formula  symmetry  case  functional  theoretical bandgap energy [eV]
rhombohedral Mg$_4$Pt$_2$PdAu  R-3m  -  HSE06  0.00
trigonal InGeO$_3$  P-31m  -  r²SCAN  1.88
tetragonal TiNbN$_2$  P4/mmm  -  mBEEF  0.00
trigonal InB$_2$P$_2$Sb  P3m1  on the lattice of GaB2P2Sb  HSE06  0.00